DFT results

r2SCAN gives CeIr2Si2 [I4/mmm] a reflectance (450 nm) of 46 %, a reflectance (550 nm) of 51 %, a reflectance (633 nm) of 51 % and a reflectance (650 nm) of 51 %.
r2SCAN gives tetragonal Sn₄Ni [P4/mmm] an interband ε2 (0.5 eV) of 70, an interband ε2 (0.75 eV) of 57, an interband ε2 (1 eV) of 35, an interband ε2 (1.25 eV) of 42, an interband ε2 (1.5 eV) of 37 and an interband ε2 (2 eV) of 22.